Computed values

| crystal | space group | system | theory | remark | result |
|---|---|---|---|---|---|
| AlGaSb₂ | P4̄m2 | Pt(Al), atomically ordered alloy | r2SCAN+rVV10 | - | d_NN(Pt–Sb) at q = -2 2.57 Å; Pt off-site displacement, q = -2 0.07 Å |
| H₂O(ads) → OH(ads) + H(ads) on Si-terminated PtSi(011), axes b < a < c, at an O precoverage of 7.6 nm⁻² | - | supercell area of 1.58 nm² | harmonic transition-state theory on r2SCAN+rVV10//rev-vdW-DF2 | the same calculation in rev-vdW-DF2 missed its lab check on clean surfaces' barriers; the surface itself rearranges; the layer rearranges into a lower form than its reference; the layer has a lower arrangement that the search missed; counts from the reactant's rearranged layer; may include a further rebuilding of the surface; may be too fast, as any rise to the separated fragments isn't counted | log10 of the forward rate constant in s⁻¹ at 200 °C 7.6; log10 of the forward rate constant in s⁻¹ at 300 °C 8.6; log10 of the forward rate constant in s⁻¹ at 400 °C 9.3 |
| pristine (110) facet of Ta | - | ordered monolayer of the alcohol C18H38O (R-OH → RO* + ½ H2, R = octadecyl), areal density 5.21 nm⁻², 2-molecule supercell | rev-vdW-DF2 | - | tail gauche bond count 0 per cell; mean number of adsorbate–substrate bonds 3 per molecule; average distance from the adsorbate's O to the surface Ta atoms it is bonded to 2.24 Å |
| m-zirconium oxide | - | C(O)-Ga(Zr), charge 0, spin 1/2, on the O site with 3 Zr at a mean 2.09 Å, about C1 symmetry, nucleus: Zr with 7 O at 2.05 to 2.30 Å and 1 C at 2.76 Å, 2.76 Å from the atom with the most spin | DD-PBE0 on HSE06 geometries | this charge is never the stable one | ⁹¹Zr quadrupole coupling constant C_Q -27.9 MHz; net spin within the atom's Voronoi cell 0.043 electrons |
| NaCl-type ZnO with 8.33% Li and 8.33% Al substitution on the cation sublattice | - | fully relaxed Zn₄₀Li₄Al₄O₄₈ supercell, one special quasi-random structure | DFT (PBEsol) | the same calculation in r2SCAN+rVV10 missed its lab check | ΔE relative to wurtzite 137.0 meV per formula unit |
| baddeleyite-type HfO$_2$ | - | substitutional technetium impurity at the hafnium site, charge +2, spin 1/2, about C1 symmetry, nucleus: O with 1 Tc at 2.00 Å and 3 Hf at 2.22 to 2.38 Å, 2.0 Å from the atom with the most spin | DD-PBE0 on HSE06 geometries | - | ¹⁷O A_iso -1.98 MHz; anisotropic ¹⁷O hyperfine coupling constant b (A∥ = a + 2b) -9.64 MHz; ¹⁷O quadrupole coupling constant -5.43 MHz; net spin within the atom's Voronoi cell 0.040 electrons |
| diamond cubic Si | Fd-3m | Cl on Si's site, charge 0, spin 1/2, about C1 symmetry, nucleus: Si with 4 Si at 2.35 to 2.36 Å, 6.81 Å from the atom with the most spin | DD-PBE0 on HSE06 geometries | may be spin-contaminated; rough, as it's sensitive to the k-mesh; the isotropic part lacks core polarization | isotropic HFCC of ²⁹Si 25.8 MHz; ²⁹Si anisotropic hyperfine parameter b (with A∥ = a + 2b) 1.74 MHz |
| parallel bilayer MoS₂ on the sliding pathway with initial state AbA BcB and final state AbA CaC | - | out-of-plane pressure of 0.5 GPa, stacking labeled bottom to top, anions in uppercase | optB86b-vdW | not checked against measurements | peak shear stress between the layers 593 MPa |
| amorphous Ga2O3 | - | O atom (neighbours Ga at 1.83 Å (which has 4 O), Ga at 1.92 Å (4 O), Ga at 1.98 Å (5 O); 1.82 Å from the defect) at an O vacancy (charge +2; the missing O was bonded to 3 Ga; nearest metals Ga at 2.0 Å, Ga at 2.2 Å, Ga at 2.6 Å, Ga at 3.1 Å and Ga at 3.4 Å) | r2SCAN meta-GGA | not checked against measurements; a learned potential made the glass; without the cell's charged background, about 0.2 eV higher per unit of positive charge; with the core hole its sign may differ | initial-state oxygen 1s core-electron binding energy minus its mean value in the film without defects 0.73 eV; initial-state ΔBE(O 1s) vs. the same atom without the defect 1.28 eV |
| hafnium (Hf) | P6₃/mmc | Ir(Hf) | PBEsol on r2SCAN geometries | not checked against measurements | solution energy of Ir relative to bulk Ir -0.63 eV |
| a-Ga-Zn-O (cation ratio Ga:Zn = 1:5) | - | O atom (bonded to 4 Zn; to 5 Zn without the defect; 2.85 Å from the defect) at an O vacancy with one H 2.6 Å away (charge -1; as H on metal; the missing O was bonded to 1 Ga and 2 Zn; the metals nearest to the vacant site are Zn at 1.4 Å, Zn at 1.5 Å, Zn at 1.8 Å, Ga at 2.5 Å and Zn at 2.9 Å) | LAK on r2SCAN geometries | such values missed their lab check; a learned potential made the glass; it may ionize in a larger cell; metals trap two of the electrons, and in HSE06 such forms are almost never as stable as charge +1; the sign means little, as η is near 1 | NQCC C_Q for ¹⁷O -2.10 MHz |
| adsorbed HCHO → adsorbed HCO + adsorbed H on Ir(111) bearing 2.5 Me-amd ligands per nm² | - | 1.61 nm² cell, Me-amd: N,N'-dimethylacetamidinate | harmonic transition-state theory on optB88-vdW//rev-vdW-DF2 | the same calculation in rev-vdW-DF2 missed its lab check on clean surfaces' barriers | log10 of the forward rate constant in s⁻¹ at 200 °C 11.4; log10 of the forward rate constant in s⁻¹ at 300 °C 11.6; log10 of the forward rate constant in s⁻¹ at 400 °C 11.7; base-10 logarithm of the per-site reverse rate constant in s⁻¹ at 300 °C and unit coverages 6.0 |
| the gas-phase ligand exchange Ti(CH3)Cl3 + SiH2I2 → TiCl3I + SiH2ICH3 | - | - | ωB97M-V//ωB97X-D3(BJ) | not checked against measurements | activation enthalpy at 298 K relative to the separated reactants on the singlet surface 118.4 kJ/mol |
| formation of Mo(SiH₂I)I₃ from MoI₄ and SiH₂ via gas-phase insertion | - | - | ωB97X-D3(BJ) | - | R_Mo–I (reacting bond in reactant 1) 2.53 Å; Mayer bond order of the reacting Mo-I bond in the first reactant 1.28; q_Hirshfeld(Mo) in the first reactant 0.34 e |
| Bi₃SbTe₆ | R3̄m | Taᵢ, atomically ordered alloy | HSE06 hybrid DFT | a charge may not be stable; a lower state may be missing; this method missed its lab check on levels | photoluminescence linewidth at 300 K for recombination of a valence-band hole with the defect in charge state +2 0.21 eV |
| a shorted capacitor of polar (Pca21) Hf0.5Zr0.5O2 (001) between W(110) electrodes | - | 8 cation planes thick, ordered alloy, bcc W strained to fit the film, abrupt single-domain model, polarization counted from cubic fluorite, with 1/6 O removed for each outermost cation at its top interface, polarized toward the top interface | LDA on r2SCAN+rVV10 geometries | not checked against measurements | E_⊥ in the film (normal to the film plane, negative if opposing P) 1.7 MV/cm |